Calculated properties

formula & symmetry & system & method & remark & result \\
\hline
gaseous MnCl(CO)⁻ & - & anion of: carbonylchloromanganese & ωB97M-V//ωB97X-D3(BJ) & spin-contaminated; the ion may have a lower form & ground-state 2S + 1 value 4 \\
a-InGaZnO (In:Ga:Zn = 2:3:1) & - & O atom (neighbours Ga at 1.95 Å (which has 4 O), In at 2.22 Å (5 O), In at 2.25 Å (6 O), In at 2.47 Å (5 O); 3.87 Å from the defect) at interstitial H (charge -1; as H on metal; nearest metals Ga at 1.5 Å, Ga at 1.9 Å, Ga at 3.1 Å, Ga at 3.6 Å and In at 3.8 Å) & HSE06 ΔSCF on r2SCAN geometries & not checked against measurements; a learned potential made the glass; usually not the lowest form at this charge; includes a lasting rearrangement of the glass; without the cell's charged background, about 0.2 eV higher per unit of positive charge & XPS chemical shift ΔE_b of the O 1s level relative to its mean in the defect-free film -0.27 eV \\
polar orthorhombic (Pca21) Hf0.5Zr0.5O2 with Gd on 6.25% of the cation sites and compensating vacancies on 1.56% of the O sites & - & (111) film at +3% biaxial strain, one quasi-random Hf15Zr15Gd2O63 cell, single domain, axis 1 the long one and 3 along the polarization as counted from fluorite & DFT (PBEsol) & not checked against measurements & stiffness matrix element C44 67 GPa; stiffness matrix element C55 20 GPa; stiffness matrix element C66 65 GPa \\
NH2-functionalized (101) face of α-cristobalite SiO2 (4.9 groups/nm²) & - & band of the rock of NH2 bonded to Si (4 modes per cell) at the reacting site after the step N-H* + HfCl4 → N-HfCl3* + HCl, simulation cell of 1.6 nm² & rev-vdW-DF2 & not checked against measurements; one of several forms of this termination; the product may have lower forms; less sure, as it couples to atoms that were held & IR intensity per cell with the field normal to the surface 5.0 km/mol \\
low-density a-InGaZnO4 (ρ = 5.53 g/cm³) & - & O atom (bonded to 3 In and 1 Zn; 2.79 Å from the defect) at an O vacancy (charge 0; the missing O was bonded to 4 In; nearest metals In at 2.0 Å, In at 2.1 Å, In at 2.5 Å, In at 2.5 Å and Ga at 3.5 Å) & r2SCAN meta-GGA & such values missed their lab check; a learned potential made the glass & nuclear quadrupole coupling constant C_Q of ¹⁷O -1.68 MHz; η_Q 0.60 \\
a-InGaZnO (In:Ga:Zn = 1:3:2) & - & Ga atom (neighbours O at 1.82, 1.86 and 1.93 Å; H at 1.55 Å; nearest metal Ga at 3.20 Å; 1.55 Å from the defect) at an O vacancy holding one H (charge -1; as H on metal; the missing O was bonded to 2 Ga and 1 Zn; nearest metals Zn at 1.2 Å, Ga at 1.8 Å, Ga at 2.2 Å, Zn at 3.1 Å and Zn at 3.6 Å) & r2SCAN meta-GGA & such values missed their lab check; a learned potential made the glass; metals trap two of the electrons, and in HSE06 such forms are almost never as stable as charge +1; includes a lasting rearrangement of the glass; the sign means little, as η is near 1 & ⁷¹Ga quadrupole coupling C_Q (eQV_zz/h) -28.8 MHz; η_Q 0.89 \\
4H-silicon carbide & - & P-O pair (P_Si–O_C), global-minimum configuration found for each charge state & HSE06 hybrid DFT & not checked against measurements & lowest diagonal component of the elastic dipole tensor in its principal axes, for charge state +2 and a Fermi level at the valence band edge (positive if it swells the crystal) -12.6 eV; intermediate principal value of the force dipole tensor (elastic dipole, positive for dilation of the crystal) in the +2 charge state, E_F at the valence band top -2.5 eV; maximum principal elastic dipole, charge +2, E_F − E_VBM = 0 (positive for expansion) 14.0 eV \\
amorphous In-Zn oxide (In:Zn = 1:2) & - & metal atom (of those within 4 Å) whose 1s level changes most at interstitial H (charge +1) & LAK on r2SCAN geometries & such values missed their lab check; a learned potential made the glass; some sites aren't minima in HSE06; some sites include a lasting rearrangement of the glass & absolute ⁶⁷Zn C_Q (mean of 4 sites where that metal is Zn) 23.9 MHz; lowest absolute value of C_Q(⁶⁷Zn) across 4 Zn-occupied sites 16.8 MHz; unsigned ⁶⁷Zn QCC (C_Q), max. over 4 Zn sites 33.5 MHz; variability (1 SD) in the magnitude of the ⁶⁷Zn QCC (C_Q) across 4 Zn-occupied sites 7.6 MHz \\
gas-phase reaction AlCl2(OiPr) → AlCl2(OH) + propene & - & - & transition-state theory on r2SCAN-D4//PBE0-D3(BJ) & not checked against measurements & common logarithm of the unimolecular rate coefficient in the high-pressure limit (s⁻¹), 200 °C -11.2; common logarithm of the unimolecular rate coefficient in the high-pressure limit (s⁻¹), 300 °C -6.8; common logarithm of the unimolecular rate coefficient in the high-pressure limit (s⁻¹), 400 °C -3.7 \\
gas-phase dissociative ionization e⁻ + Zn(SMe)2 → Zn(SMe)⁺ + SMe + 2 e⁻ & - & - & CCSD(T)//ωB97X-D3(BJ) & not checked against measurements & thermochemical threshold at 0 K 11.14 eV \\
nitrogen substituted on the oxygen site at the 180° domain wall on (010) in ferroelectric Pca2_1 HfO2 & - & with the tetragonal pattern kept and the polar layers in register, at -1% biaxial strain across the polar axis, charge -1, defect at (0.25, 0.25, 0.25) of the non-polar parent's cell, 4-fold O site, one defect per 53 Å² of wall & r2SCAN+rVV10 & - & shortest nitrogen bond at the most stable domain-wall position 2.08 Å; Bader partial charge of the nitrogen atom at its most favorable site at the domain wall -1.73 e; minimum bond length at N in the domain where the defect is lowest in energy 2.08 Å; Bader charge on N in the energetically favored domain -1.73 e \\
NH2/Pd(111), clean surface & - & intact molecule, surface coverage 0.95 nm^-2 & r2SCAN+rVV10 & - & surface preparation energy (distortion to the adsorption geometry) 0.10 eV; adsorbate distortion energy 0.03 eV; ΔE_int of the deformed adsorbate and slab -2.76 eV; E_c^nl contribution to E_ads -0.18 eV; change in vibrational zero-point energy (ZPE) due to adsorption 0.19 eV; highest harmonic wavenumber of the adsorbate 3527 1/cm \\
diamond cubic silicon & No. 227 & Cu on a lattice site (Cu_Si), in the q = -1 charge state & r2SCAN meta-GGA & such values missed their lab check; the ground state's spin is unsure; one k-point can split like atoms by about 0.3 eV; the frozen core may make Si's shifts 10 to 20% too large & initial-state chemical shift of the silicon 2p binding energy, referenced to the perfect host, for the atom with the 3rd highest value among 3 distinct kinds located 2.3 Å from the centre of the defect -0.85 eV; Si 2p binding-energy shift from the defect-free crystal in the initial-state approximation (average of 2 atoms 2.3 Å from the defect center, 2nd highest shift of 3 distinct groups at that distance) -0.63 eV; initial-state Si 2p core-level binding-energy shift relative to the perfect crystal (single atom 2.3 Å from the defect center, highest value among 3 inequivalent sites at that distance) -0.32 eV; initial-state contribution to the Si 2p XPS binding-energy shift from the pristine crystal, averaged over 2 atoms 3.7 Å from the defect centre -0.24 eV; initial-state ΔE_B(Si 2p) w.r.t. perfect crystal (avg. of 4 atoms at r = 3.8 Å from defect center, lower-valued of 2 site types at this r) -0.36 eV; mean Si 2p BE shift vs. defect-free bulk in the initial-state approximation (2 atoms 3.8 Å from the defect centre, higher-valued of 2 groups at this distance) -0.23 eV \\
Au & Fm-3m & averaged over orientations, single crystal with fully diffuse surfaces & r2SCAN + spin-orbit coupling + a Boltzmann size-effect model & - & ρ_film (5 nm, 295 K) 10.6 uOhm cm; ρ_film (10 nm, 295 K) 7.20 uOhm cm; ρ_film (20 nm, 295 K) 5.29 uOhm cm; ρ_film (50 nm, 295 K) 4.04 uOhm cm \\
single Li atom on freestanding graphene with a double vacancy & - & at the saddle point for penetration through the sheet & r2SCAN+rVV10 & - & distance from the sheet's mid-plane 0.00 Å; atoms-in-molecules (AIM) charge on Li 0.86 e; local magnetic moment on the Li atom from Hirshfeld partitioning 0.00 μ_B; total magnetic moment 0 μ_B; shortest Li–C interatomic distance 1.85 Å; energy required to deform the sheet 0.34 eV \\
an isolated pair of neutral Ag and Ir atoms & - & lowest electronic state found, head-on collision, by centre-of-mass energy & scalar-relativistic CCSD(T) & not checked against measurements; lacks spin-orbit coupling, which matters here & minimum approach distance at an energy of 1 eV 2.024 Å; minimum approach distance at an energy of 3 eV 1.920 Å; minimum approach distance at an energy of 10 eV 1.726 Å; minimum approach distance at an energy of 30 eV 1.491 Å; minimum approach distance at an energy of 100 eV 1.220 Å \\
ZrO2:Ba,Ta (3.12 and 6.25 cat%, respectively) in the monoclinic P21/c phase & - & stress-free, Zr29Ta2BaO64 SQS supercell, one configuration & DFT-LDA & not checked against measurements & average high-frequency dielectric constant ε_∞ 5.37 \\
Ca2Pd3Ge & No. 166 & - & RPBE + Boltzmann transport & the same calculation in r2SCAN missed its lab check & phonon-limited electrical resistivity along a at 673 K 46.0 uOhm cm; ρ_c(673 K), phonon-limited 23.0 uOhm cm; directionally averaged electron-phonon resistivity at 673 K 34.5 uOhm cm \\
Hf0.5Zr0.5O2 with the monoclinic P21/c structure and 6.25% cationic substitution by Ce & - & film constrained in plane to the (111) net of the polar phase, biaxially strained by +2%, own lowest-energy orientation, alloy modeled by one Hf15Zr15Ce2O64 SQS & r2SCAN+rVV10 & - & ⟨Z*⟩ of Ce 5.59 e; ⟨Z*⟩ of Hf 5.24 e; ⟨Z*⟩ of Zr 5.30 e; ⟨Z*⟩ of O -2.64 e \\
niobium disilicide & No. 180 & exactly stoichiometric & r2SCAN + transition-state theory with r2SCAN vibrations & this method missed its lab check on diffusion in compounds; a lower path may exist & diffusion activation energy Q of Si in the c direction at 300 °C (net atomic transport, not tracer) 3.27 eV; log₁₀(D_c / cm² s⁻¹) for net Si transport at 100 °C (non-tracer) -45.2; log₁₀(D_c / cm² s⁻¹) for net Si transport at 300 °C (non-tracer) -29.8; log₁₀(D_c / cm² s⁻¹) for net Si transport at 400 °C (non-tracer) -25.5; Arrhenius pre-exponential term for net Si transport diffusivity along [001], not tracer diffusivity 0.09 cm²/s; ΔV* for Si diffusion ∥ c (net transport, not tracer) 1.00 atomic volumes \\
single Sc atom on suspended graphene with a one-ring pore (six C atoms removed) and O substituted at its 6 rim sites & - & - & r2SCAN+rVV10 & this method missed its lab check & adsorption energy at the most stable site, relative to the isolated atom (positive = bound) 2.04 eV; energy change on moving one Sc atom from the bulk to its most stable site 2.15 eV; relative energy of the deepest site (zero: adatom on pristine sheet) -0.49 eV \\
amorphous As2Se3 & - & reaction As-As + H2O → As-OH + H-As of one molecule with one As-As bond, at one 2.57 Å bond picked for a low transition state and for a low product, with the attacked As bonded to 2 Se and 1 As, and the leaving As to 2 Se and 1 As at angles of 97° and 98° to the bond, at the transition state & r2SCAN+rVV10 & a learned potential made the glass; a higher saddle may lie on the way & net charge on the attacked As by Bader partitioning 0.78 e; Bader charge on the leaving As atom 0.20 e; atoms-in-molecules (AIM) net charge of the molecule's oxygen -1.19 e; Bader charge on the transferred H atom 0.41 e \\
Ne–S pair (neutral atoms, isolated) & - & collision: head-on, energy: CM frame, electronic state: lowest found & scalar-relativistic Hartree-Fock & not checked against measurements & minimum approach distance at an energy of 1000 eV 0.3585 Å; minimum approach distance at an energy of 3000 eV 0.2202 Å \\
a-Ta2O5 with 4.7 OH/nm² & - & reaction O-H* + AlMe3 → O-AlMe2* + CH4 (first ligand exchange), surface supercell of 1.27 nm² & transition-state theory on ωB97M-V//r2SCAN+rVV10 & r2SCAN+rVV10 missed its lab check on barriers; one patch of a glass that a learned potential made & base-10 logarithm of the rate constant (s⁻¹) at 100 °C, with the adsorbed state as the initial state 7.6; base-10 logarithm of the rate constant (s⁻¹) at 200 °C, with the adsorbed state as the initial state 8.6; base-10 logarithm of the rate constant (s⁻¹) at 300 °C, with the adsorbed state as the initial state 9.2; base-10 logarithm of the rate constant (s⁻¹) at 400 °C, with the adsorbed state as the initial state 9.6 \\